Calculated properties

## V2Ti3N4 (space group C2/m, no. 12)
LDA results
remark: doubtful: it includes the strain energy of another functional's geometry
formation energy: -1.90 eV/atom

## Ca3Sn2PbHg3O6Cl6 (space group Cm)
HSE06 results
formation energy: -1.56 eV/atom

## CuScBaTe3 (space group P21/m, no. 11)
r2SCAN+D3(BJ)-ATM+SOC results
remark: doubtful: it includes the strain energy of another functional's geometry
formation energy: -1.35 eV/atom

## Zn2BaAsSb (space group P4/nmm, no. 129)
PET-OMAD-S (machine-learned potential) results
formation energy: -0.54 eV/atom

## Hf2ScPt2Ag3 (space group Amm2)
MACE-MPA-0 (machine-learned potential) results
formation energy: -0.61 eV/atom

## GaCu8SiGe (space group Imm2, no. 44)
r2SCAN results
formation energy: -0.02 eV/atom

## Bi4Te4SeS (space group P2/m)
vdW-DF3-opt1 results
remark: doubtful: it includes the strain energy of another functional's geometry
formation energy: -0.31 eV/atom

## YCaS2 (space group P63/mmc, no. 194)
r2SCAN+D3(BJ)-ATM results
formation energy: -2.40 eV/atom

## CaLaPd4Ga2 (space group P-6m2)
HSE06 results
remark: doubtful: it includes the strain energy of another functional's geometry
formation energy: -0.93 eV/atom

## Ba2ZnCdO2S2 (space group Cm)
BLYP results
remark: doubtful: it includes the strain energy of another functional's geometry
formation energy: -1.91 eV/atom

## V2SiN2S2 (space group P-6m2, no. 187)
LDA results
remark: doubtful: it includes the strain energy of another functional's geometry
formation energy: -1.20 eV/atom

## Heusler AlPd2Hf (space group Fm-3m, no. 225)
PET-OMAD-S (machine-learned potential) results
formation energy: -0.83 eV/atom

## TaCs2Br3ClI2 (space group Fmm2, no. 42)
PBEsol results
formation energy: -1.41 eV/atom

## Co5Rh3Ir2 (space group P3m1, no. 156)
HSE06 results
remark: doubtful: the cell isn't fully relaxed
formation energy: -0.10 eV/atom

## PbSrGe (space group Pnma, no. 62)
HSE06 results
remark: doubtful: it includes the strain energy of another functional's geometry
formation energy: -0.36 eV/atom

## Ru5Ir2Ni3 (space group P3m1)
MACE-MPA-0 (machine-learned potential) results
formation energy: 0.04 eV/atom

## HgAg2SiS4 (space group Pmn21, no. 31)
MACE-MPA-0 (machine-learned potential) results
formation energy: -0.35 eV/atom

## PdPt4Ru (space group P4/mmm, no. 123)
MS-B86bl results
remark: doubtful: it includes the strain energy of another functional's geometry
formation energy: -0.03 eV/atom

## Ga2Al3NP4 (space group Imm2, no. 44)
PET-MAD-S 1.6 (machine-learned potential) results
formation energy: -0.61 eV/atom

## Al2FeMn (space group I-4m2, no. 119)
HSE06 results
remark: doubtful: it includes the strain energy of another functional's geometry
formation energy: -0.09 eV/atom

## Ga2Fe4Mn2C (space group P4/mmm, no. 123)
PBEsol results
formation energy: -0.16 eV/atom

## AlGa2PAs2 (space group Imm2, no. 44)
r2SCAN results
formation energy: -0.54 eV/atom

## SrLi2AsH (space group Cmcm, no. 63)
HSE06 results
formation energy: -0.85 eV/atom

## ZrAg3NaSe2S2 (space group Cmm2, no. 35)
r2SCAN+rVV10 results
formation energy: -0.84 eV/atom

## PdSr3P4 (space group Immm, no. 71)
HSE06 results
remark: doubtful: it includes the strain energy of another functional's geometry
formation energy: -1.04 eV/atom

## SnZnNb4C2 (space group P-6m2, no. 187)
r2SCAN+D3(BJ) results
formation energy: -0.48 eV/atom

## ordered Al0.8Ga0.2P0.4As0.6 (space group Cm, no. 8)
PET-OMAD-S+D3(BJ) (machine-learned potential) results
formation energy: -0.39 eV/atom

## Bi2AuAg7In4Sb2 (space group Cm, no. 8)
optB88-vdW results
remark: doubtful: it includes the strain energy of another functional's geometry
formation energy: 0.07 eV/atom

## CrRh2Te4 (space group C2/m)
HSE06 results
remark: doubtful: it includes the strain energy of another functional's geometry
formation energy: -0.55 eV/atom

## Al5Ru6Nb (space group Immm, no. 71)
MACE-MPA-0 (machine-learned potential) results
formation energy: -0.66 eV/atom

## Al5Ir4Ti (space group P4/mmm, no. 123)
r2SCAN results
formation energy: -0.92 eV/atom

## AuRbS2 (space group P4/mbm, no. 127)
r2SCAN+SOC results
formation energy: -0.74 eV/atom